Computed values

an intermediate of the gas-phase protolysis Pt(CH3)3Cp + HBr → Pt(CH3)2CpBr + CH4 (total spin 0, its only reacting bonds being the reactant-side Pt-C and the product-side H-C) was studied in ωB97X-D3(BJ), where its length of the Pt–C bond that is cleaved in the reaction equals 2.49 Å, its Pt-C Mayer bond order (bond broken by the reaction) equals 0.37, its length of the H–Br bond that is cleaved in the reaction equals 2.47 Å, its H-Br Mayer bond order (bond broken by the reaction) equals 0.15, its Pt–Br distance (bond formed in the reaction) equals 3.51 Å and its MBO(Pt–Br) for the bond formed during the reaction equals 0.20.

Within ωB97X-D3(BJ), the product complex of the gas-phase protolysis Pt(CH3)3Cp + HI → Pt(CH3)3I + CpH (multiplicity = 1) is found to have a length of the Pt–C bond that is cleaved in the reaction of 2.52 Å, a Pt-C Mayer bond order (bond broken by the reaction) of 0.46, a length of the H–I bond that is cleaved in the reaction of 5.35 Å, a H-I Mayer bond order (bond broken by the reaction) of 0.00, a Pt–I distance (bond formed in the reaction) of 2.66 Å and a MBO(Pt–I) for the bond formed during the reaction of 0.71.

Within ωB97X-D3(BJ), the gas-phase silylation Pt(CH3)3Cp + SiH4 → Pt(SiH3)(CH3)2Cp + CH4 is found to have a Pt–C bond distance (reacting bond, first reactant) of 2.05 Å, a Mayer bond order in reactant 1 of the Pt–C bond involved in the reaction of 0.94, a Hirshfeld partial charge on the Pt atom of the first reactant of 0.49 e, a reacting H-Si bond distance in reactant 2 of 1.48 Å and a BO_Mayer(H–Si) of the reacting bond in reactant 2 of 0.96.

the gas-phase protolysis Pt(CH3)2CpCl + HCl → Pt(CH3)CpCl2 + CH4 was studied in ωB97X-D3(BJ), where its Pt–C bond distance (reacting bond, first reactant) equals 2.05 Å, its Mayer bond order in reactant 1 of the Pt–C bond involved in the reaction equals 0.92, its Hirshfeld partial charge on the Pt atom of the first reactant equals 0.49 e, its reacting H-Cl bond distance in reactant 2 equals 1.28 Å and its BO_Mayer(H–Cl) of the reacting bond in reactant 2 equals 0.99.

Within ωB97X-D3(BJ), the gas-phase insertion Pt(MeCp)(CH3)3 + SiF2 → Pt(SiF2CH3)(MeCp)(CH3)2 is found to have a Pt–C distance in the product (broken bond) of 3.45 Å, a Mayer bond index for the cleaved Pt-C bond in the product of 0.02, a d(Pt–Si) of the new bond in the product of 2.26 Å, a Pt–Si Mayer bond order in the product (new bond) of 0.96, a d(Si–C) of the new bond in the product of 1.85 Å and a Si–C Mayer bond order in the product (new bond) of 1.12.